Computed values

compound	symmetry	case	method	remark	result
reaction HfCpCl3* + SiI3* → HfCpCl2* + SiClI3* on Si-terminated HfSi(210) (axes b < c < a)	-	-	rev-vdW-DF2	this method puts whole depositions too far uphill; an adsorbate has partly split; a pose with a barely broken bond is lower	reaction energy E_rxn, non-interacting separate adsorbates 0.33 eV
Si(100)-(2×1) surface made up of H–Si–Si–OH dimers with all OH groups on one side of the row	-	band of the Si-O stretch of O bonded to Hf and Si (mixed with the Hf-O stretch of O bonded to Hf and Si; one mode per cell) at the reacting site before the step O-H* + O-HfCl3* → (O)2HfCl2* + HCl (earlier: HfCl4 binds at O-H and loses Cl as HCl), 1.2 nm² cell	PBEsol	not checked against measurements; rough, from few k-points	IR intensity per cell summed over both in-plane directions 490 km/mol
(0001) surface of β-Si3N4 terminated by F (6.0 nm⁻²) and NH (6.0 nm⁻²)	-	etch step (*N)2(*NH)SiF + CF4(g) → (*N)2SiF2 + *NH(CF3) (CF4 breaking the Si-N back bond (to *NH)), 1.50 nm² cell	transition-state theory on rev-vdW-DF2//r2SCAN+rVV10	r2SCAN+rVV10 missed its lab check on barriers; a structure isn't fully relaxed	log10 of the reaction rate per free site in s⁻¹ from the gas phase at 1 Torr and 25 °C -67.0; log10 of the reaction rate per free site in s⁻¹ from the gas phase at 1 Torr and 250 °C -37.5; log10 of the reaction rate per free site in s⁻¹ from the gas phase at 1 Torr and 600 °C -21.7; base-10 logarithm of the first-order rate constant in s⁻¹ for reaction of the adsorbed reactant at 25 °C -59.5; base-10 logarithm of the first-order rate constant in s⁻¹ for reaction of the adsorbed reactant at 250 °C -29.1
zircon (ZrSiO4)	-	silicon-site phosphorus complexed with the silicon vacancy (P_{Si}–V_{Si}), charge -3, atom: O with 2 Zr at 1.91 to 1.99 Å, 1.8 Å from the defect	PBEsol ΔSCF on r2SCAN geometries	such values missed their lab check	O 1s binding energy shift with respect to the pristine bulk -2.85 eV
wurtzite ZnO co-doped with Li (25% of cation sites) and Al (25% of cation sites)	-	stress-free, one quasi-random Zn24Li12Al12O48 cell, lowest unconstrained path found for polarization reversal in 48 formula units	HSE06 on r2SCAN+rVV10 geometries	not checked against measurements	polarization reversal barrier 30.3 meV per formula unit
decomposition of AlH(CH3)2* to AlH(CH3)* + CH3* on acac-covered Al/Ni-terminated NiAl(110) at 2.4 acac/nm²	-	1.64 nm² cell, acac: acetylacetonate	r2SCAN+rVV10//rev-vdW-DF2	the same calculation in rev-vdW-DF2 missed its lab check on clean surfaces' barriers; the clean surface's cell may differ in width	transition-state energy relative to that on the clean surface, both referenced to the gas phase 0.20 eV
monoclinic (P21/c) HfO2 with Eu on 18.8% of the cation sites and compensating vacancies on 4.69% of the O sites	-	stress-free, one quasi-random Hf26Eu6O61 cell	PBEsol	not checked against measurements	shortest lattice parameter of the pseudocubic cell 5.190 Å; median of the three pseudocubic lattice parameters 5.212 Å; max(a_pc, b_pc, c_pc) 5.327 Å
wurtzite AlN	P63mc	Sc on Al's site next to a vacancy of Al, charge -1, spin 1, about Cs symmetry, nucleus: Sc with 5 N at 1.96 to 2.73 Å, part of the defect, 4.32 Å from the atom with the most spin	DD-PBE0 on HSE06 geometries	transition-metal guests' couplings missed their lab check	isotropic ⁴⁵Sc hyperfine coupling constant A_iso -1.63 MHz; (A_∥ − a_iso)/2 for the ⁴⁵Sc nucleus 0.61 MHz